First-principles data

formula; case; theory; remark; result
the aqueous cleavage of the Hf-O bond of Hf(OH)F2-OHf(OH)3 (a cluster model of HfO2) by H2O2 (keeping its O-O bond); 3 further explicit waters, etchant at 1 mol/L, a path on which the metal first binds the new group; PBE0-D3(BJ)/SMD//B3LYP-D4; "this method missed its lab check; includes the metal's uptake of water; the metal may hold too few waters; forms with a further bridge, which can be much lower, were left out"; "Gibbs energy of the reactant complex relative to the separated reactants (25 °C) -76.4 kJ/mol; Gibbs energy of the first transition state relative to the separated reactants (Hf-O forms, 25 °C) -53.9 kJ/mol; Gibbs energy of the first intermediate relative to the separated reactants (with the bond whole and a new group other than water on the metal, 25 °C) -86.3 kJ/mol; Gibbs energy of the second intermediate relative to the separated reactants (with the bond whole and a new group other than water on the metal, 25 °C) -106.5 kJ/mol; Gibbs energy of the third transition state relative to the separated reactants (Hf-O breaks, 25 °C) -47.4 kJ/mol; Gibbs energy of the product complex relative to the separated reactants (25 °C) -75.7 kJ/mol"
aqueous reaction of OH⁻ and N(CH₃)₄⁺ with Si(OH)₂F-NHSiH₃ (a model cluster for Si3N4) that breaks the Si–N bond; associative reaction path, 1 M etchant as a preformed complex, 3 added explicit waters; PBE0-D3(BJ)/SMD//B3LYP-D4; this method missed its lab check; "Gibbs energy of the reactant complex relative to the separated reactants (25 °C) -38.0 kJ/mol; Gibbs energy of the first transition state relative to the separated reactants (Si-O forms and 2 H transfers, 25 °C) 27.1 kJ/mol; Gibbs energy of the first intermediate relative to the separated reactants (adduct, 25 °C) -21.0 kJ/mol; Gibbs energy of the second transition state relative to the separated reactants (H transfer, 25 °C) 10.8 kJ/mol; Gibbs energy of the second intermediate relative to the separated reactants (adduct, 25 °C) 6.5 kJ/mol; Gibbs energy of the third intermediate relative to the separated reactants (adduct, 25 °C) -1.8 kJ/mol"
the aqueous oxidation of the Si-C bond of Si(OSiH3)(OH)2-CH3 (a cluster model of a low-k organosilicate) by H2SO5; 3 further explicit waters, etchant at 1 mol/L, its parts already together, multistep oxidation; PBE0-D3(BJ)/SMD//B3LYP-D4; this method missed its lab check; "Gibbs energy of the reactant complex relative to the separated reactants (25 °C) 6.2 kJ/mol; Gibbs energy of the first transition state relative to the separated reactants (Si-O forms and H transfer, 25 °C) 73.4 kJ/mol; Gibbs energy of the intermediate relative to the separated reactants (adduct, 25 °C) 76.1 kJ/mol; Gibbs energy of the second transition state relative to the separated reactants (C-O forms, Si-C breaks, O-O breaks and 2 H transfers, 25 °C) 132.4 kJ/mol; Gibbs energy of the product complex relative to the separated reactants (25 °C) -332.4 kJ/mol"
oxidation of the Ge–H bond in the SiGe cluster model GeH₂(SiH₃)–H by H₂SO₅ in aqueous solution; one-step oxidation mechanism, with 3 additional explicit waters, etchant as a preformed complex at 1 M; r²SCAN-D4/SMD//B3LYP-D4; this method missed its lab check; "Gibbs energy of the reactant complex relative to the separated reactants (25 °C) 30.9 kJ/mol; Gibbs energy of the transition state relative to the separated reactants (Ge-O forms, H-O forms, Ge-H breaks, O-O breaks and H transfer, 25 °C) 73.7 kJ/mol; Gibbs energy of the product complex relative to the separated reactants (25 °C) -355.5 kJ/mol"
aqueous-phase scission of the zirconium–oxygen bond in Zr(OH)₃-OZr(OH)₃ (a molecular model for ZrO₂) by the HF₂⁻ ion; microsolvated with 1 extra explicit H₂O, c(etchant) = 1 mol L⁻¹, new group adds to the metal first; ωB97M-V/C-PCM//B3LYP-D4; "this method missed its lab check; includes the metal's uptake of water; the metal may hold too few waters; with so few waters the separated reactants lie too high, so the etchant seems too reactive; forms with a further bridge, which can be much lower, were left out"; "Gibbs energy of the reactant complex relative to the separated reactants (25 °C) -12.0 kJ/mol; Gibbs energy of the first transition state relative to the separated reactants (Zr-F forms, 25 °C) -4.7 kJ/mol; Gibbs energy of the first intermediate relative to the separated reactants (with the bond whole and a new group other than water on the metal, 25 °C) -90.9 kJ/mol; Gibbs energy of the second transition state relative to the separated reactants (Zr-F forms, 25 °C) -74.6 kJ/mol; Gibbs energy of the second intermediate relative to the separated reactants (with the bond whole and a new group other than water on the metal, 25 °C) -164.9 kJ/mol; Gibbs energy of the third transition state relative to the separated reactants (H transfer, 25 °C) -105.5 kJ/mol"
aqueous reaction of OH⁻ and N(CH₃)₄⁺ with Si(NHSiH₃)(NH₂)₂-NH₂ (a model cluster for Si3N4) that breaks the Si–N bond; associative reaction path, 1 M etchant as a preformed complex, 3 added explicit waters; r²SCAN-D4/SMD//B3LYP-D4; this method missed its lab check; "Gibbs energy of the reactant complex relative to the separated reactants (25 °C) 16.7 kJ/mol; Gibbs energy of the first transition state relative to the separated reactants (Si-O forms, 25 °C) 66.9 kJ/mol; Gibbs energy of the first intermediate relative to the separated reactants (adduct, 25 °C) 30.4 kJ/mol; Gibbs energy of the second intermediate relative to the separated reactants (adduct, 25 °C) 8.4 kJ/mol; Gibbs energy of the third intermediate relative to the separated reactants (adduct, 25 °C) 14.3 kJ/mol; Gibbs energy of the product complex relative to the separated reactants (25 °C) -49.0 kJ/mol"
aqueous-phase scission of the germanium–oxygen bond in Ge(OH)₃-OGe(OH)₃ (a molecular model for GeO₂) by the HF₂⁻ ion; with 6 extra explicit water molecules and 1 M etchant, via an associative route; r²SCAN-D4/SMD//B3LYP-D4; this method missed its lab check; "Gibbs energy of the reactant complex relative to the separated reactants (25 °C) -4.6 kJ/mol; Gibbs energy of the first transition state relative to the separated reactants (Ge-F forms, 25 °C) 8.6 kJ/mol; Gibbs energy of the first intermediate relative to the separated reactants (adduct, 25 °C) -9.2 kJ/mol; Gibbs energy of the second transition state relative to the separated reactants (H transfer, 25 °C) -2.3 kJ/mol; Gibbs energy of the second intermediate relative to the separated reactants (adduct, 25 °C) 2.0 kJ/mol; Gibbs energy of the product complex relative to the separated reactants (25 °C) -30.5 kJ/mol"
aqueous cleavage of the Si-Si bond of SiF3-SiH2PH2 (a cluster model of phosphorus-doped silicon) by HF; with 3 extra explicit water molecules and 1 M etchant, via an associative route; r²SCAN-D4/SMD//B3LYP-D4; this method missed its lab check; "Gibbs energy of the reactant complex relative to the separated reactants (25 °C) 28.3 kJ/mol; Gibbs energy of the first transition state relative to the separated reactants (Si-F forms, Si-O forms and H transfer, 25 °C) 45.7 kJ/mol; Gibbs energy of the intermediate relative to the separated reactants (adduct, 25 °C) 31.2 kJ/mol; Gibbs energy of the second transition state relative to the separated reactants (Si-Si breaks and H transfer, 25 °C) 93.1 kJ/mol; Gibbs energy of the product complex relative to the separated reactants (25 °C) -98.5 kJ/mol"
water-induced splitting of the Si–N linkage of SiF₃-NHSiH₃ (a molecular model of silicon nitride) in aqueous media; +4 explicit H2O, pure H2O, associative; LC-ωPBE-D3(BJ)/SMD//B3LYP-D4; this method missed its lab check; "Gibbs energy of the reactant complex relative to the separated reactants (25 °C) 25.3 kJ/mol; Gibbs energy of the first intermediate relative to the separated reactants (adduct, 25 °C) 7.4 kJ/mol; Gibbs energy of the second intermediate relative to the separated reactants (adduct, 25 °C) 6.2 kJ/mol; Gibbs energy of the third transition state relative to the separated reactants (H transfer, 25 °C) 6.3 kJ/mol; Gibbs energy of the third intermediate relative to the separated reactants (adduct, 25 °C) -11.7 kJ/mol; Gibbs energy of the product complex relative to the separated reactants (25 °C) -43.4 kJ/mol"
HF-mediated Sc–O bond scission in the Sc₂O₃ model cluster ScF₂(H₂O)-OSc(OH)₂(H₂O) in water; explicit solvation by 3 further H2O, 1 mol dm⁻³ etchant, mechanism in which the metal first coordinates the new ligand; ωB97M-V/C-PCM//B3LYP-D4; "this method missed its lab check; includes the metal's uptake of water; the metal may hold too few waters; forms with a further bridge, which can be much lower, were left out"; "Gibbs energy of the reactant complex relative to the separated reactants (25 °C) -120.7 kJ/mol; Gibbs energy of the first transition state relative to the separated reactants (Sc-F forms, 25 °C) -105.3 kJ/mol; Gibbs energy of the intermediate relative to the separated reactants (with the bond whole and a new group other than water on the metal, 25 °C) -168.9 kJ/mol; Gibbs energy of the second transition state relative to the separated reactants (Sc-O breaks, 25 °C) -119.6 kJ/mol; Gibbs energy of the product complex relative to the separated reactants (25 °C) -139.9 kJ/mol"
In–As bond-breaking step in the wet etching of InAs (modeled by the In(OH)₂(H₂O)-AsH₂ cluster) by CH3COOH(aq); explicit solvation by 3 further H2O, 1 mol dm⁻³ etchant, mechanism in which the metal first coordinates the new ligand; ωB97M-V/C-PCM//B3LYP-D4; "this method missed its lab check; includes the metal's uptake of water; the metal may hold too few waters"; "Gibbs energy of the reactant complex relative to the separated reactants (25 °C) -30.0 kJ/mol; Gibbs energy of the first transition state relative to the separated reactants (In-O forms, 25 °C) -20.7 kJ/mol; Gibbs energy of the third transition state relative to the separated reactants (In-As breaks, 25 °C) 4.2 kJ/mol"
aqueous cleavage of the Si-H bond of SiH-H on an edge of a ten-atom cage cut from silicon and capped with H, as on a (100) face (a cluster model of silicon) by acid hydrolysis with H3O⁺; with 3 extra water molecules treated explicitly, 1 mol L⁻¹ etchant, direct pathway involving no adduct; PBE0-D3(BJ)/SMD//B3LYP-D4; "this method missed its lab check; probably too high, as the hydronium must stay beside the bond"; "Gibbs energy of the reactant complex relative to the separated reactants (25 °C) 30.8 kJ/mol; Gibbs energy of the transition state relative to the separated reactants (Si-O forms, Si-H breaks and 2 H transfers, 25 °C) 128.9 kJ/mol; Gibbs energy of the product complex relative to the separated reactants (25 °C) -5.1 kJ/mol"
oxidative attack of H₂O₂ on the Al–As bond of the AlCl₂(H₂O)–AsH₂ cluster model of AlAs in water; 1 M etchant, +3 explicit H2O, multi-step oxidation; r²SCAN-D4/SMD//B3LYP-D4; "this method missed its lab check; includes the metal's uptake of water; the metal may hold too few waters"; "Gibbs energy of the reactant complex relative to the separated reactants (25 °C) -6.5 kJ/mol; Gibbs energy of the first transition state relative to the separated reactants (H transfer, 25 °C) 19.1 kJ/mol; Gibbs energy of the first intermediate relative to the separated reactants (with the bond whole and no new group other than water on the metal, 25 °C) -57.3 kJ/mol; Gibbs energy of the second transition state relative to the separated reactants (Al-O forms, 25 °C) -21.0 kJ/mol; Gibbs energy of the second intermediate relative to the separated reactants (with the bond whole and a new group other than water on the metal, 25 °C) -45.1 kJ/mol; Gibbs energy of the third transition state relative to the separated reactants (2 H transfers, 25 °C) -25.1 kJ/mol"
solution-phase oxidation by HO₂⁻ of the Si–Si linkage in SiH₂(SiH₃)–SiH₃ (a cluster mimicking silicon, with water as solvent); no additional explicit water molecules, 1 M etchant, stepwise oxidation; DLPNO-CCSD(T)/CBS//B3LYP-D4 plus ωB97M-V/SMD solvation; "this method missed its lab check; with so few waters the separated reactants lie too high, so the etchant seems too reactive"; "Gibbs energy of the reactant complex relative to the separated reactants (25 °C) 23.8 kJ/mol; Gibbs energy of the first intermediate relative to the separated reactants (with the bond whole, 25 °C) -6.3 kJ/mol; Gibbs energy of the second transition state relative to the separated reactants (Si-O forms and Si-O breaks, 25 °C) 25.0 kJ/mol; Gibbs energy of the second intermediate relative to the separated reactants (adduct, 25 °C) -4.0 kJ/mol; Gibbs energy of the third transition state relative to the separated reactants (Si-O forms, Si-Si breaks and O-O breaks, 25 °C) 14.9 kJ/mol; Gibbs energy of the product complex relative to the separated reactants (25 °C) -516.0 kJ/mol"
the aqueous cleavage of the Y-O bond of Y(OH)2(H2O)-OY(OH)2(H2O) (a cluster model of Y2O3) by H2O2 (keeping its O-O bond); 3 further explicit waters, etchant at 1 mol/L, a path on which the metal first binds the new group; r²SCAN-D4/SMD//B3LYP-D4; "this method missed its lab check; includes the metal's uptake of water; the metal may hold too few waters; forms with a further bridge, which can be much lower, were left out"; "Gibbs energy of the reactant complex relative to the separated reactants (25 °C) -84.7 kJ/mol; Gibbs energy of the first transition state relative to the separated reactants (Y-O forms, 25 °C) -57.2 kJ/mol; Gibbs energy of the intermediate relative to the separated reactants (with the bond whole and a new group other than water on the metal, 25 °C) -104.4 kJ/mol; Gibbs energy of the second transition state relative to the separated reactants (Y-O breaks, 25 °C) -66.5 kJ/mol; Gibbs energy of the product complex relative to the separated reactants (25 °C) -81.9 kJ/mol"
aqueous cleavage of the Si-Si bond of SiH(OH)-Si on an edge of a ten-atom cage cut from silicon and capped with H, as on a (100) face (a cluster model of silicon) by acid hydrolysis with H3O⁺; with 3 extra water molecules treated explicitly, 1 mol L⁻¹ etchant, direct pathway involving no adduct; r²SCAN-D4/SMD//B3LYP-D4; "this method missed its lab check; probably too high, as the hydronium must stay beside the bond"; "Gibbs energy of the reactant complex relative to the separated reactants (25 °C) 25.1 kJ/mol; Gibbs energy of the first transition state relative to the separated reactants (Si-O forms, Si-Si breaks and H transfer, 25 °C) 133.0 kJ/mol; Gibbs energy of the intermediate relative to the separated reactants (with the bond broken and a new group on the center, 25 °C) 119.8 kJ/mol; Gibbs energy of the product complex relative to the separated reactants (25 °C) -25.1 kJ/mol"
HF attack on SiH₂(OH)-H with Si–H cleavage in water; with 3 extra explicit water molecules and 1 M etchant, via an associative route; DLPNO-CCSD(T)/CBS//B3LYP-D4 plus ωB97M-V/SMD solvation; this method missed its lab check; "Gibbs energy of the reactant complex relative to the separated reactants (25 °C) 20.3 kJ/mol; Gibbs energy of the intermediate relative to the separated reactants (adduct, 25 °C) 66.1 kJ/mol; Gibbs energy of the second transition state relative to the separated reactants (Si-H breaks and H transfer, 25 °C) 71.0 kJ/mol; Gibbs energy of the product complex relative to the separated reactants (25 °C) -83.3 kJ/mol"
Ge-H cleavage, GeH(SiH₃)₂-H cluster for SiGe, F⁻ with NH₄⁺, aqueous; direct mechanism with no adduct intermediate, 3 additional explicit waters, preformed etchant complex at 1 mol/L; LC-ωPBE-D3(BJ)/SMD//B3LYP-D4; this method missed its lab check; "Gibbs energy of the reactant complex relative to the separated reactants (25 °C) 29.9 kJ/mol; Gibbs energy of the transition state relative to the separated reactants (Ge-F forms, Ge-N forms, Ge-H breaks and H transfer, 25 °C) 154.7 kJ/mol; Gibbs energy of the product complex relative to the separated reactants (25 °C) 60.6 kJ/mol"
aqueous-phase scission of the aluminum–oxygen bond in Al(OH)F(H₂O)-OAl(OH)₂(H₂O) (a molecular model for Al₂O₃) by the HF₂⁻ ion; explicit solvation by 3 further H2O, 1 mol dm⁻³ etchant, mechanism in which the metal first coordinates the new ligand; r²SCAN-D4/SMD//B3LYP-D4; "this method missed its lab check; includes the metal's uptake of water; the metal may hold too few waters; forms with a further bridge, which can be much lower, were left out"; "Gibbs energy of the reactant complex relative to the separated reactants (25 °C) -37.9 kJ/mol; Gibbs energy of the first transition state relative to the separated reactants (Al-F forms, 25 °C) -14.9 kJ/mol"
Si–O bond cleavage in SiF₃-OZr(OH)₃ (zirconium silicate cluster model) by H₃PO₄ in aqueous solution; with 3 extra explicit water molecules and 1 M etchant, via an associative route; ωB97M-V/C-PCM//B3LYP-D4; "this method missed its lab check; includes the metal's uptake of water; the metal may hold too few waters; forms with a further bridge, which can be much lower, were left out"; "Gibbs energy of the reactant complex relative to the separated reactants (25 °C) -72.4 kJ/mol; Gibbs energy of the first transition state relative to the separated reactants (Si-O forms, 25 °C) -30.4 kJ/mol; Gibbs energy of the first intermediate relative to the separated reactants (adduct, 25 °C) -56.8 kJ/mol; Gibbs energy of the second transition state relative to the separated reactants (2 H transfers, 25 °C) -19.0 kJ/mol; Gibbs energy of the second intermediate relative to the separated reactants (adduct, 25 °C) -40.8 kJ/mol; Gibbs energy of the product complex relative to the separated reactants (25 °C) -10.9 kJ/mol"
aqueous-phase scission of the silicon–oxygen bond in SiF₃-OSi(OH)₃ (a molecular model for SiO₂) by the OH⁻ ion; 1 extra explicit H2O, 1 M etchant, associative mechanism; ωB97M-V/C-PCM//B3LYP-D4; "this method missed its lab check; with so few waters the separated reactants lie too high, so the etchant seems too reactive"; "Gibbs energy of the reactant complex relative to the separated reactants (25 °C) -52.0 kJ/mol; Gibbs energy of the first transition state relative to the separated reactants (Si-O forms and H transfer, 25 °C) -50.9 kJ/mol; Gibbs energy of the first intermediate relative to the separated reactants (adduct, 25 °C) -133.2 kJ/mol; Gibbs energy of the second transition state relative to the separated reactants (Si-O forms, 25 °C) -100.4 kJ/mol; Gibbs energy of the second intermediate relative to the separated reactants (adduct, 25 °C) -98.6 kJ/mol; Gibbs energy of the third transition state relative to the separated reactants (Si-O breaks and H transfer, 25 °C) -44.2 kJ/mol"
aqueous cleavage of the Si-H bond of SiH(NH2)2-H (a cluster model of hydrogen-rich nitride or polysilazane) by HF; with 3 extra explicit water molecules and 1 M etchant, via an associative route; r²SCAN-D4/SMD//B3LYP-D4; this method missed its lab check; "Gibbs energy of the reactant complex relative to the separated reactants (25 °C) 3.6 kJ/mol; Gibbs energy of the first transition state relative to the separated reactants (Si-F forms, 25 °C) 14.3 kJ/mol; Gibbs energy of the first intermediate relative to the separated reactants (adduct, 25 °C) -50.4 kJ/mol; Gibbs energy of the second transition state relative to the separated reactants (Si-O forms and 2 H transfers, 25 °C) 9.6 kJ/mol; Gibbs energy of the second intermediate relative to the separated reactants (adduct, 25 °C) -73.5 kJ/mol; Gibbs energy of the third transition state relative to the separated reactants (Si-H breaks and H transfer, 25 °C) 3.8 kJ/mol"
aqueous-phase scission of the gallium–antimony bond in GaCl₂(H₂O)-SbH₂ (a molecular model for GaSb) by the OH⁻ ion; 3 additional explicit water molecules, 1 M etchant, hydrolysis; ωB97M-V/SMD//B3LYP-D4; "this method missed its lab check; includes the metal's uptake of water; the metal may hold too few waters"; "Gibbs energy of the reactant complex relative to the separated reactants (25 °C) -62.1 kJ/mol; Gibbs energy of the first transition state relative to the separated reactants (Ga-O forms and Ga-Sb breaks, 25 °C) 36.9 kJ/mol; Gibbs energy of the intermediate relative to the separated reactants (with the bond broken and no new group other than water on the metal, 25 °C) 19.0 kJ/mol; Gibbs energy of the second transition state relative to the separated reactants (H transfer, 25 °C) 27.2 kJ/mol; Gibbs energy of the product complex relative to the separated reactants (25 °C) -50.4 kJ/mol"
wet-etch acid hydrolysis of the Si-C bond of SiF₃-CH₂OH by H₃O⁺ in water (cluster model of a low-κ film as made or after plasma); with 3 extra explicit water molecules and 1 M etchant, via an associative route; DLPNO-CCSD(T)/CBS//B3LYP-D4 plus ωB97M-V/SMD solvation; "this method missed its lab check; probably too high, as the hydronium must stay beside the bond"; "Gibbs energy of the reactant complex relative to the separated reactants (25 °C) 36.1 kJ/mol; Gibbs energy of the first transition state relative to the separated reactants (Si-O forms and 2 H transfers, 25 °C) 74.5 kJ/mol; Gibbs energy of the intermediate relative to the separated reactants (adduct, 25 °C) 54.4 kJ/mol; Gibbs energy of the second transition state relative to the separated reactants (Si-O forms, Si-C breaks and H transfer, 25 °C) 183.3 kJ/mol; Gibbs energy of the product complex relative to the separated reactants (25 °C) -70.9 kJ/mol"